DFT results

| Formula | Symmetry | Case | Method | two-signed S(600 K) [uV/K] |
|---|---|---|---|---|
| In$_{6}$Se$_{7}$ | P2$_{1}$/m | temperature: 600, bands: hse06, doping: 19 | Boltzmann transport in two models of scattering (r2SCAN's bands fitted to HSE06's, with spin-orbit coupling) | 0.0 |
| SnBi$_{2}$Te$_{4}$ | R$\bar{3}$m | temperature: 600, bands: hse06, doping: 20 | Boltzmann transport in two models of scattering (r2SCAN's bands fitted to HSE06's, with spin-orbit coupling) | -54 |
| Bi$_{2}$Sb$_{2}$Te$_{3}$Se$_{3}$ | R3m | temperature: 600, bands: hse06, doping: 19 | Boltzmann transport in two models of scattering (r2SCAN's bands fitted to HSE06's, with spin-orbit coupling) | 0.0 |